DFT results

CdCl2-type manganous chloride
functional: r2SCAN+rVV10
mass density: 3.10 g/cm3
decomposition energy ΔEd (compound minus competing phases): -411 meV atom⁻¹
energy of cohesion: 3.70 eV per atom
measured: density = 2.98 g/cm³ (scacchite, specific gravity), cohesive energy = 240.4 kcal/mol

PdNaKS2 [Pmmn]
functional: HSE06
calculated minimum direct band gap: 2.56 eV